DFT results

Cu3Au-type Pt3In, r2SCAN-relaxed structure / r²SCAN + Boltzmann transport with a constant relaxation time (remark: this method missed its lab check on Hall coefficients for a constant mean free path) / 295 K ordinary Hall coeff. (low field, − for electrons, + for holes) 2.63 ×10⁻¹⁰ m³/C
Ba7Al13 in P-3m1, r2SCAN-relaxed structure / HSE06 + Boltzmann transport with a constant relaxation time (remark: the same calculation in r2SCAN missed its lab check on Hall coefficients for a constant mean free path; a component's sign depends on the scattering that is assumed; so anisotropic that a polycrystal's value can lie far from the mean) / low-field Hall coefficient R0 for H ∥ a at T = 295 K 6.63 ×10⁻¹⁰ m³/C / low-field ordinary Hall coeff. (295 K, B ∥ c, n-type negative) -2.31 ×10⁻¹⁰ m³/C / orientationally averaged weak-field ordinary Hall coefficient at 295 K 3.65 ×10⁻¹⁰ m³/C
SnTa3S6 in P63/mcm, r2SCAN structure / PBEsol + Boltzmann transport with a constant mean free path (remark: the same calculation in r2SCAN missed its lab check; so anisotropic that a polycrystal's value can lie far from the mean) / low-field Hall coefficient R0 for H ∥ a at T = 295 K 10.0 ×10⁻¹⁰ m³/C / low-field ordinary Hall coeff. (295 K, B ∥ c, n-type negative) 15.3 ×10⁻¹⁰ m³/C / orientationally averaged weak-field ordinary Hall coefficient at 295 K 11.8 ×10⁻¹⁰ m³/C
Pt9Cu3B5 in P-62m, r2SCAN structure / LAK + Boltzmann transport with a constant relaxation time (remark: the same calculation in r2SCAN missed its lab check on Hall coefficients for a constant mean free path; the mean Hall coefficient's sign depends on the scattering that is assumed; so anisotropic that a polycrystal's value can lie far from the mean) / low-field Hall coefficient R0 for H ∥ a at T = 295 K -0.328 ×10⁻¹⁰ m³/C / low-field ordinary Hall coeff. (295 K, B ∥ c, n-type negative) 3.52 ×10⁻¹⁰ m³/C / orientationally averaged weak-field ordinary Hall coefficient at 295 K 0.954 ×10⁻¹⁰ m³/C